Calculated properties

| Crystal | Space group | Theory | ω<sub>p</sub> [eV] | Fermi-surface rms average of v<sub>F</sub> [×10⁵ m/s] | ρ·λ [×10⁻¹⁶ Ω m²] | min. plasma freq. [eV] | Maximum plasma frequency [eV] | ρλ along the most favorable axis [×10⁻¹⁶ Ω m²] |
|---|---|---|---|---|---|---|---|---|
| MnIrPtAl | #119 | r2SCAN | 3.67 | 6.11 | 23.3 | 3.07 | 4.64 | 15.3 |